{"formula": "aqueous acid attack by H3O⁺ on cluster-modeled SiO2 (Si(OH)3-OSi(OH)3) with hydrolytic Si-O bond rupture", "case": "2 added explicit waters, c(etchant) = 1 mol/L, along the associative path", "xc": "PBE0-D3(BJ)/SMD//B3LYP-D4", "remark": "this method missed its lab check; in ωB97M-V/SMD it lies below a neighboring minimum, so is no barrier from that side; probably too high, as the hydronium must stay beside the bond", "first transition-state free energy with respect to infinitely separated reactants (silicon–oxygen bond formation and hydrogen transfer, 25 °C) [kJ/mol]": 77.7}
{"formula": "isolated slab with 8 metal-atom layers built from bulk non-polar Pbcn ZrO2 in the (011) orientation", "case": "hkl in the 5.0 × 5.6 × 5.2 Å cell setting, 2 H2O/38 Å² adsorbed on each face", "xc": "r²SCAN+rVV10", "remark": "not checked against measurements; the Pbcn crystal isn't quite a minimum; it may have no barrier to the lower form; only metastable", "cation sublattice layer spacing L1–L2 (L1 at the surface, both faces averaged) [Å]": 1.825, "cation sublattice layer spacing L2–L3 (L1 at the surface, both faces averaged) [Å]": 1.912, "cation sublattice layer spacing L3–L4 (L1 at the surface, both faces averaged) [Å]": 1.897, "cation sublattice layer spacing L4–L5 (L1 at the surface, both faces averaged) [Å]": 1.911}
{"formula": "gas-phase dissociative electron attachment e⁻ + BH(OtBu) → BH⁻ + OtBu", "xc": "ωB97M-V//ωB97X-D3(BJ)", "remark": "not checked against measurements", "thermochemical onset at 0 K [eV]": 4.95}
{"formula": "amorphous Al2O3 with a surface OH density of 7.2 nm⁻²", "case": "surface O atom (bonded to H and Al, and to In of the adsorbate; level with the adsorbate-free surface's top heavy atom) beside intact adsorbed InMe3, coverage 0.90 × 10¹⁴ cm⁻²", "xc": "HSE06 ΔSCF on r²SCAN+rVV10 geometries", "remark": "its lab check passed, but had no case like this; one small patch, and a learned potential made the glass; the surface is metastable, as it has a lower form; at best metastable, as a reacted form is lower; a bond of the surface opens", "O 1s XPS binding energy referred to the vacuum level of the surface before adsorption and calibrated to a single measured peak [eV]": 536.87, "O 1s binding energy shift relative to the substrate peak [eV]": 0.88}
{"formula": "O vacancy in an Ru(0001)/amorphous SiO2/Ru(0001) stack with 1.1 more O per nm²", "case": "at interface 1, 2.0 Å away from the last atomic plane of the electrode, bonded to 1×Ru and 1×Si, 10.5×10¹³ cm⁻²", "xc": "LAK", "remark": "one site in one model; not checked against measurements", "formation energy with EF at the electrode Fermi level, relative to O2 molecules [eV]": 3.51, "reaction energy for O scavenging from this site by the electrode, interstitial incorporation in its interior (negative = exothermic) [eV]": 4.38, "ΔE(O: this site → nearer interface), negative if favorable [eV]": 0.44}
{"formula": "combined attack of HF and H3O⁺ on a Si(OSiH3)2F-OSiH3 cluster representing SiO2 with Si–O bond rupture in aqueous medium", "case": "3 extra explicit H2O, [preassociated etchant] = 1 M, associative mechanism", "xc": "r²SCAN-D4/SMD//B3LYP-D4", "remark": "this method missed its lab check; in ωB97M-V/SMD it lies below a neighboring minimum, so is no barrier from that side", "ΔG(TS3, Si–O cleavage) vs. separated reactants at 25 °C [kJ/mol]": 52.1}
{"formula": "In2O3 in the amorphous state", "case": "O atom (bonded to 4 In; 3.13 Å from the defect) (the lower in coupling of 2 such) at an O vacancy holding two H (charge 0; as two H on metals; the missing O was bonded to 4 In; nearest metals In at 1.8 Å, In at 2.4 Å, In at 2.5 Å, In at 3.1 Å and In at 3.7 Å)", "xc": "LAK on r²SCAN geometries", "remark": "such values missed their lab check; a learned potential made the glass", "¹⁷O quadrupolar coupling constant C_Q [MHz]": -2.09}
{"formula": "Al2O3 on As-terminated GaAs(001)", "case": "O atom (bonded to 3 Al at 1.71 to 1.91 Å; 1.9 Å into the amorphous Al2O3 from the interface) in a stack", "xc": "PBEsol ΔSCF on HSE06 geometries", "remark": "atoms' shifts narrowly missed their lab check; one small model of the interface", "O 1s XPS peak shift towards higher binding energy from the average position inside the amorphous Al2O3 [eV]": -0.52, "initial-state (IS) term of the O 1s core-level shift (CLS) with the mean line inside the amorphous Al2O3 taken as zero [eV]": -0.13, "core-hole screening contribution to the O 1s shift with respect to the average line in the interior of the amorphous Al2O3 [eV]": -0.39}